DFT results

According to PBEsol on r²SCAN+rVV10 geometries, an orthorhombic (Pca2_1) ZrO2(001) ferroelectric capacitor with W(110) electrodes at zero bias (8 cation planes thick, bcc W strained to fit the film, abrupt single-domain model, polarization counted from cubic fluorite, with 1/2 O removed for each outermost cation at its top interface, polarized toward the top interface) (remark: not checked against measurements) has an out-of-plane electric field in the film (negative if it opposes the polarization) of -0.9 MV/cm. According to TASK on r²SCAN+rVV10 geometries, a zero-bias junction of FE Hf0.5Zr0.5O2(001) (Pca2_1) with Ti-terminated TiN(111) on both sides (8 cation planes thick, ordered alloy, rock-salt TiN strained to the film, abrupt single-domain model, polarization relative to cubic fluorite, 1/6 O removed per outermost cation at the top interface, polarized away from the top interface) (remark: not checked against measurements; the film became distorted at an interface) has an out-of-plane electric field in the film (negative if it opposes the polarization) of -3.5 MV/cm.